InK₂CsCl₆ (space group R3), -1% biaxial strain parallel to (0001) by r2SCAN -> strain normal to the (0001) plane 1.359 %
Mo₂NbSe₂Te₄ (space group P3m1), -1.5% biaxial strain parallel to (0001) by r²SCAN+rVV10 -> strain normal to the (0001) plane 0.764 %
TiPdGe (space group P-62m), +2.4% biaxial strain in the (0001) plane by r2SCAN -> strain normal to the (0001) plane -3.224 %
BaLaZn2Si2 (space group P-3m1), -2% biaxial strain in the (0001) plane by r2SCAN -> strain normal to the (0001) plane 1.174 %
2H-WSe₂ (space group P6₃/mmc), +1.5% biaxial strain parallel to (0001) by r²SCAN+D3(BJ) -> strain normal to the (0001) plane -0.600 %
CuIrBa₂ (space group R3m), -1.5% biaxial strain parallel to (0001) by r2SCAN -> strain normal to the (0001) plane 0.507 %
Pt₂TiS₂Se₄ (space group P3m1), -1.5% biaxial strain parallel to (0001) by r²SCAN+D3(BJ) -> strain normal to the (0001) plane 2.501 %
MnTiBa₂Se₆ (space group P3̄m1), +0.75% biaxial strain parallel to (0001) by r2SCAN (remark: not the ground state) -> strain normal to the (0001) plane -0.327 %
InGa2BAs4 (space group R3m), -1.6% biaxial strain in the (0001) plane by r2SCAN -> strain normal to the (0001) plane 0.704 %
2H-NbSe₂, +1.5% biaxial strain parallel to (0001) by r²SCAN+D3(BJ) -> strain normal to the (0001) plane -0.776 %
AlScBi₂O₆ (space group R3), +0.75% biaxial strain parallel to (0001) by r2SCAN -> strain normal to the (0001) plane -0.282 %
α-rhombohedral B, +2.4% biaxial strain parallel to (0001) by r2SCAN -> strain normal to the (0001) plane -0.295 %
InAl4N5 (space group R-3m), +1.6% biaxial strain in the (0001) plane by r2SCAN -> strain normal to the (0001) plane -0.378 %
Zn₄Hg₂S₅Se (space group R3m), -1% biaxial strain parallel to (0001) by HSE06 -> strain normal to the (0001) plane 0.694 %
ordered GaP₀.₅As₀.₅ (space group P3m1), -0.5% biaxial strain parallel to (0001) by r2SCAN -> strain normal to the (0001) plane 0.175 %
CoIrV (space group P6₃/mmc), -1.5% biaxial strain parallel to (0001) by r2SCAN -> strain normal to the (0001) plane 0.907 %